Computed values

MnP-type platinum silicide(100) surface, 11.3-Å-thick slab; optB88-vdW; work function: 5.19 eV; vs experiment: PtSi (Pnma): work function = 4.97 eV
Nb2WMo2 [C2/m], (100) surface, 13.0 Å film; PBEsol; work function: 3.76 eV